Calculated properties

Crystal & Space group & System & Theory & Remark & Result & experiment \\
\hline
Ca$_3$LaNiTi$_2$N$_6$ & I4mm, No. 107 & - & DFT (r2SCAN) & - & K$_0$ 124 GPa & - \\
Ga$_3$AlN$_4$ & P6$_3$mc, No. 186 & - & hybrid DFT (HSE06) & - & theoretical band gap 3.8 eV & Al0.25Ga0.75N (alloy, amorphous): optical gap = 4.1 eV (film, from transmission cutoff near 300 nm, UV-visible transmission) \\
CoVWN$_4$ & P1, No. 1 & - & DFT (r2SCAN) & - & E$_f$ -0.3 eV per atom & - \\
In$_2$Ge$_3$Sb$_2$ & R$\bar{3}$m, No. 166 & - & r²SCAN+rVV10 & - & volume per atom 27 Å³/atom & - \\
MgTcCN & R3m, No. 160 & - & DFT (r2SCAN) & - & net magnetization 0.0 μ_B/atom & - \\
MnTiN & P4/nmm, No. 129 & double counting: following, bands: pbesol, kelvin: 600 & PBEsol+DMFT at 600 K & - & share of the density of states projected onto magnetic ions at the poorer gap edge in dynamical mean-field theory (0 if there is no gap or a wide band sets it) 0.00 % & - \\
Mg$_2$ZrO$_4$ & P4$_1$22, No. 91 & - & r²SCAN+U & - & E$_f$ -3.2 eV per atom & - \\
Co2TiIn & P63/mmc & - & DFT (r2SCAN) & - & ρ 7.80 g/cm³; ΔE vs. competing phases 170 meV/atom; atomisation energy per atom 4.23 eV per atom; total density of states (TDOS) at E$_F$ 0.59 per eV per atom & - \\
AuGaSiF6 & P3 & - & DFT (r2SCAN) & - & net magnetization 0.0 μ_B/atom & - \\
Cu$_{15}$Fe$_3$Sc$_{16}$AlSnO$_{38}$N & P3, No. 143 & - & r²SCAN+U & the magnetic order is undecided & net magnetization 0.1 μ_B/atom & - \\
YCu$_3$ScTc$_3$O$_{12}$ & R$\bar{3}$, No. 148 & - & r²SCAN+U+rVV10 & - & ρ 6.32 g/cm³ & - \\
VWSi$_2$ & Pm, No. 6 & - & DFT (r2SCAN) & the magnetic order is undecided & maximum atomic magnetic moment μ$_{max}$ 1.21 μ_B; magnetization 0.00 T; magnitude of the spin polarization at the Fermi level 0.00 %; energy gain of the FM state over the most stable alternative spin configuration -4 meV per magnetic atom & - \\